DFT results

1. an O vacancy in amorphous InGaZnO4 of low density (5.53 g/cm³), 168-atom sample no. 6: DD-PBE0 + transition-state theory with r2SCAN prefactors (remark: a learned potential made the glass; not checked against measurements) log10 of the defect's diffusivity in cm²/s (at 100 °C, Fermi level at the conduction band minimum, with trapping at charge 0) -32.4, log10 of the defect's diffusivity in cm²/s (at 200 °C, Fermi level at the conduction band minimum, with trapping at charge 0) -25.3, log10 of the defect's diffusivity in cm²/s (at 300 °C, Fermi level at the conduction band minimum, with trapping at charge 0) -20.7, log10 of the defect's diffusivity in cm²/s (at 400 °C, Fermi level at the conduction band minimum, with trapping at charge 0) -17.4